r²SCAN+rVV10 run on cubic CuIn2Se4(310) slab (Fd-3m, cubic) finished: ionization potential = 5.32 eV
HSE06 hybrid DFT run on orthorhombic Ag2SnTe2Se (Cmc2_1, orthorhombic), temperature: 300 finished: highest principal lattice thermal conductivity at room temperature from the Peierls–Boltzmann equation with the HSE06 hybrid functional = 0.83 W/m-K, HSE06-BTE average κ_lat at room temperature with no isotope scattering = 0.78 W/m-K, relative contribution of four-phonon processes to the scattering of heat-carrying modes at room temperature, from the Boltzmann transport equation with HSE06 = 27.1 %, Λ at κ_cum/κL = 0.5 (HSE06 phonon BTE, 300 K) = 67.6 nm, phonon thermal conductivity along a at room temperature from the BTE with HSE06 force constants = 0.76 W/m-K, lattice thermal conductivity along the b axis at room temperature from the Boltzmann transport equation with HSE06 = 0.74 W/m-K
r²SCAN+U run on monoclinic LiWP2O7 (C2, monoclinic) finished: theoretical band-gap energy = 4.08 eV
r²SCAN+rVV10 run on Hf2Se3 (Cc), (31-1) surface finished: E_surf = 0.92 J/m2
HSE06 hybrid DFT run on tetragonal double perovskite Sr2CdWO6 (I4/m) finished: electron density-of-states effective mass (HSE06) = 4.84 m0, electron complexity factor (HSE06) = 1.8, smallest principal electron effective mass (HSE06) = 2.49 m0, me* (HSE06, heaviest direction) = 3.90 m0, HSE06 minimum direct CB1–CB2 splitting near the CBM = 0.22 eV, assured electron Fermi-surface complexity factor Nv*K* at the HSE06 level = 1.6
r2SCAN meta-GGA run on orthorhombic La5Ni2Al3 (Cmcm, orthorhombic) finished: ratio of the second-largest to the largest principal plasma energy = 0.87, total solar absorptance of a smooth, flat surface = 40 %, visible light transmission (VLT) at 10 nm film thickness = 21 %, localized surface plasmon resonance quality factor −ε1/ε2 at 633 nm = 0.09, optical reflectivity at a wavelength of 633 nm = 57 %, reflectance contrast between polarisations at 633 nm = 6 points
r2SCAN meta-GGA run on tetragonal TiNbCu (P4/nmm, tetragonal) finished: density ρ = 7.32 g/cm3, energy above the convex hull of competing phases = 20 meV atom⁻¹, crystal binding energy relative to isolated atoms = 5.06 eV/atom, electronic DOS g(EF) = 0.88 per eV per atom
r²SCAN+rVV10 run on TlSe-type In0.5Ga0.5Te finished: net magnetic moment μ = 0.00 Bohr magnetons per atom
r²SCAN+rVV10 run on sulvanite-type Cu3VTe4 (P-43m, cubic) finished: density ρ = 6.23 g/cm3, energy above the convex hull of competing phases = -28 meV atom⁻¹, crystal binding energy relative to isolated atoms = 3.68 eV/atom
isotropic Eliashberg theory in r²SCAN run on Hf4PdAg (P4/mmm) finished: isotropic Eliashberg Tc = 1.1 K
G0W0@r²SCAN run on tetragonal MgGa2SnAs4 (I-42m, tetragonal) finished: p-type Fermi surface complexity factor Nv*K* from G0W0 = 1.1, minimum directional hole effective mass (G₀W₀) = 0.46 m0, mh* (G0W0, heaviest direction) = 0.49 m0, assured hole complexity factor (G0W0) = 1.1, assured hole DOS mass mdh from single-shot GW = 0.50 m0
r2SCAN meta-GGA run on cubic Zn4OSe3 (P-43m, cubic), temperature: 300, carriers: holes, doping: 19 finished: effective energy of the polar optical phonons = 38 meV, P-wave modulus (AMSET input) = 120 GPa